We ran MS-PBEl on NiTi₂H₂ (I4/mmm) and found that its theoretical energy gap is 0.00 eV.
We ran HSE on CoRhYP₂ (I4̄m2) (remark: not the ground state) and found that its aggregate shear-wave velocity VS is 3.691 km s⁻¹ and its elastic Debye temperature θD is 495.7 K.
When IrMoV₂ (Fm3̄m) is calculated with GGA-PBEsol, the electronic density of states near the Fermi level (within about 0.2 eV) is 1.022 states/eV per atom, the G_Hill is 121.3 GPa, the isotropic Young's modulus in the Voigt–Reuss–Hill (VRH) scheme is 317.4 GPa, the elastic constant C11 is 450.9 GPa, the elastic constant C12 is 188.3 GPa and the elastic constant C44 is 115.0 GPa.
When FrBrCl (C2/m) (at 4 GPa) is calculated with r²SCAN, the V/N is 35.0 A^3/atom.
When BiSrBaSbO₆ (Cm) is calculated with RS-DDH, the theoretical energy gap is 3.50 eV.
We ran PET-OMat-S (machine-learned potential) on SnMgPb₂Te₄ (P4mm) (at the lattice parameters of Pb₂CdSnTe₄) (remark: without LO-TO splitting) and found that its maximum zone-center phonon frequency (no LO-TO splitting) is 182 1/cm.
When AgTiCl₆ (P1̄) is calculated with SevenNet-l3i5 (machine-learned potential) (remark: without LO-TO splitting), the maximum zone-center phonon frequency (no LO-TO splitting) is 351 1/cm.
We ran GGA-PBEsol on SnSi₃ (Imm2) and found that its heat of formation is 0.13 eV/atom.
We ran r²SCAN on Sn₂Pb₃S₄Se (R3m) ((0001) in-plane biaxial strain of +1.6%) and found that its lattice constant a is 4.270 Å, its theoretical density is 6.627 g/cm³, its minimum first-shell distance around S is 2.931 Å, its d_max from S to its first coordination shell is 3.012 Å and its εzz (z normal to the (0001) plane) is -1.506 %.
When half-Heusler TiRhSb (F-43m) is calculated with PET-OMAD-S (machine-learned potential), the bulk modulus B is 135 GPa.
When Pt₂LaMgP₂ (P3̄m1) (at the lattice parameters of MgLaNi₂P₂) is calculated with HSEsol, the theoretical energy gap is 0.00 eV.
We ran HSE on beta-molybdenum digermanide (I4/mmm) (+3% shear, axes [001] and [100]) (remark: without LO-TO splitting) and found that its maximum zone-center phonon frequency (no LO-TO splitting) is 280 1/cm.
When CdMgI₂ (P6₃/mmc) is calculated with LDA, the harmonic average of the effective mass of holes over crystal directions is 0.757 m_0.
When Zn₇MgS₂O₆ (P3m1) is calculated with r²SCAN, the static relative permittivity is 9.2.
When Sc₂AsTe (P6₃/mmc) is calculated with GGA-PBEsol, the ρab (phonon-limited, 300 K) is 17.17 μΩ-cm, the c-axis electron-phonon resistivity at 300 K is 150.9 μΩ-cm, the dimensionless electron–phonon coupling λel-ph is 0.203 and the electron MFP at 300 K is 8.002 nm.
We ran r²SCAN on Sc4As3Se (Pm-3m) and found that its νH is 0.225, its longitudinal acoustic velocity (polycrystalline average) is 5.998 km s⁻¹, its aggregate shear-wave velocity VS is 3.574 km s⁻¹ and its elastic Debye temperature θD is 430.4 K.